Computed values

We ran LDA on a 2D slab of SnWS4 (Pmmn) (N = 4 layers) and found that its mean density of states in a window of roughly ±0.2 eV centred on E_F is 0.353 states/eV per atom.
When Ru6Mo (001) (C2/m) (11.9 Å thick layer) is calculated with optB88-vdW, the mean density of states in a window of roughly ±0.2 eV centred on E_F is 1.175 states/eV per atom.
When La3GeS2 (11-20) (P-3m1) (8.5 Å thick layer) is calculated with r2SCAN, the mean density of states in a window of roughly ±0.2 eV centred on E_F is 0.467 states/eV per atom.
When InCuAgSc (110) (F-43m) (13.8 Å thick layer) is calculated with HSE06, the mean density of states in a window of roughly ±0.2 eV centred on E_F is 0.386 states/eV per atom.
When the (110) surface of LaCoPdSb2 (P4/nmm) (4.5 Å film) is calculated with PBEsol, the mean density of states in a window of roughly ±0.2 eV centred on E_F is 0.751 states/eV per atom.
When ZrCaP (001) (P4/nmm) (7.7 Å thick layer) is calculated with r2SCAN, the mean density of states in a window of roughly ±0.2 eV centred on E_F is 0.252 states/eV per atom.
We ran PBEsol on the (11-20) surface of YZr3C2S2 (P3m1) (6.9 Å film) and found that its mean density of states in a window of roughly ±0.2 eV centred on E_F is 0.512 states/eV per atom.
We ran PBEsol on In2Ag3Au2 (001) (C2/m) (13.1 Å thick layer) (remark: doubtful) and found that its mean density of states in a window of roughly ±0.2 eV centred on E_F is 0.388 states/eV per atom.
When a slab model of the (101) surface of Zn3TiZr2 (thickness ≈ 12 Å, indexed as {310} in the underlying cubic cell, Cu substituted for the outermost Zn) is calculated with PBEsol (remark: doubtful: the cells may be in different spin or electronic states, so their differences needn't come from the stated change), the mean density of states in a window of roughly ±0.2 eV centred on E_F is 0.877 states/eV per atom.
When TiZrB4 (11-20) (P6/mmm) (6.2 Å thick layer) is calculated with r2SCAN+D3(BJ), the mean density of states in a window of roughly ±0.2 eV centred on E_F is 0.391 states/eV per atom.
We ran r2SCAN on Pd2RhV2 (101) (I4/mmm) (8.0 Å thick layer) (remark: doubtful) and found that its mean density of states in a window of roughly ±0.2 eV centred on E_F is 0.802 states/eV per atom, its spin polarization P close to the Fermi level is 4.45 % and its highest spin moment of any atom is 2.047 Bohr magnetons.
We ran r2SCAN+D3(BJ)-ATM+SOC on Bi2La3Te (Immm) and found that its mean density of states in a window of roughly ±0.2 eV centred on E_F is 0.380 states/eV per atom.
When AuPdSb2 (10-10) (P-3m1) (14.7 Å thick layer) is calculated with r2SCAN+SOC, the mean density of states in a window of roughly ±0.2 eV centred on E_F is 0.457 states/eV per atom.
When Pt3RhNb4 (P4/mmm) is calculated with PBEsol, the mean density of states in a window of roughly ±0.2 eV centred on E_F is 0.700 states/eV per atom, the VRH shear modulus G is 118.9 GPa, the E_VRH is 308.3 GPa, the c11 is 458.7 GPa, the c12 is 108.2 GPa and the c13 is 175.7 GPa.
We ran vdW-DF-cx on a slab model of the (001) surface of Mo2V6Nb (≈9-Å-thick layer with the outermost V substituted by Ta, indices in the ordered crystal's lattice basis) and found that its mean density of states in a window of roughly ±0.2 eV centred on E_F is 1.296 states/eV per atom.
When the (110) surface of CaLaS2 (P4/mmm) (8.6 Å film) is calculated with r2SCAN+SOC (remark: doubtful), the mean density of states in a window of roughly ±0.2 eV centred on E_F is 0.329 states/eV per atom.
When Ir3Si2 (P-3m1) is calculated with LDA, the mean density of states in a window of roughly ±0.2 eV centred on E_F is 0.206 states/eV per atom.
We ran PBEsol on CoMgK2H6 (11-20) (P-3m1) (8.6 Å thick layer) and found that its mean density of states in a window of roughly ±0.2 eV centred on E_F is 0.333 states/eV per atom.
We ran HSE06 on ScPdAg (I4mm) and found that its mean density of states in a window of roughly ±0.2 eV centred on E_F is 0.501 states/eV per atom and its average band velocity magnitude at E_F is 5.152 10⁵ m/s.
When the (11-20) surface of TaVMoC2 (R3m) (7.6 Å film) is calculated with r2SCAN+SOC, the mean density of states in a window of roughly ±0.2 eV centred on E_F is 0.658 states/eV per atom.
When ZnRh3Cr2 (101) (P4/mmm) (5.7 Å thick layer) is calculated with HSE06, the mean density of states in a window of roughly ±0.2 eV centred on E_F is 0.473 states/eV per atom, the spin polarization P close to the Fermi level is 44.08 % and the highest spin moment of any atom is 3.662 Bohr magnetons.
We ran r2SCAN on Ga3RuZr2 (10-10) (P63/mmc) (13.5 Å thick layer) and found that its mean density of states in a window of roughly ±0.2 eV centred on E_F is 0.743 states/eV per atom.
When Ta5Mo (Cmmm) is calculated with LDA, the mean density of states in a window of roughly ±0.2 eV centred on E_F is 1.126 states/eV per atom.
We ran LDA on AlCoGe (P4/nmm) and found that its mean density of states in a window of roughly ±0.2 eV centred on E_F is 0.432 states/eV per atom, its spin polarization P close to the Fermi level is 22.95 % and its highest spin moment of any atom is 0.475 Bohr magnetons.